DFT results

SnAg2Mg [P4/mmm]; GGA-PBEsol; density of states within about 0.2 eV of the Fermi level: 0.313 states/eV per atom; shear modulus (Hill average): 23.59 GPa; Young's modulus (Hill average): 64.44 GPa; elastic constant C11: 115.5 GPa; elastic constant C12: 55.38 GPa; elastic constant C13: 67.37 GPa
Mo4TaCo [Cmmm]; GGA-PBEsol; density of states within about 0.2 eV of the Fermi level: 1.020 states/eV per atom; spin polarisation near the Fermi level: 4.74 %; largest spin moment on one atom: 1.348 μB
Sn5GePb4 [Cm]; optPBE-vdW; density of states within about 0.2 eV of the Fermi level: 0.184 states/eV per atom
NiAlO3 [R3c], keeping the TiNiO3 lattice; GGA-PBEsol; density of states within about 0.2 eV of the Fermi level: 0.252 states/eV per atom; spin polarisation near the Fermi level: 85.71 %; shear modulus (Hill average): 76.31 GPa; Young's modulus (Hill average): 192.0 GPa; elastic constant C11: 249.6 GPa; elastic constant C12: 94.21 GPa